Computed values

- CsK2AuO2 (space group Pnma): r2SCAN meta-GGA bulk over shear modulus 3.05, longitudinal sound speed 2.85 km/s, transverse sound speed 1.36 km/s, mean sound speed 1.53 km/s, Debye temperature 159 K, minimum lattice thermal conductivity 0.37 W/(m K)
- VFeNiRh (space group Pmmm): r2SCAN meta-GGA (remark: metallic, and in good metals electrons carry most of the heat) bulk over shear modulus 1.78, longitudinal sound speed 6.26 km/s, transverse sound speed 3.55 km/s, mean sound speed 3.94 km/s, Debye temperature 508 K, minimum lattice thermal conductivity 1.4 W/(m K)
- kesterite Cu2ZnSiSe4: r2SCAN meta-GGA bulk over shear modulus 2.24, longitudinal sound speed 4.64 km/s, transverse sound speed 2.46 km/s, mean sound speed 2.74 km/s, Debye temperature 296 K, minimum lattice thermal conductivity 0.70 W/(m K)
- Cs2MnS2 (space group Ibam): r2SCAN+rVV10 bulk over shear modulus 3.99, longitudinal sound speed 2.91 km/s, transverse sound speed 1.26 km/s, mean sound speed 1.43 km/s, Debye temperature 134 K, minimum lattice thermal conductivity 0.30 W/(m K)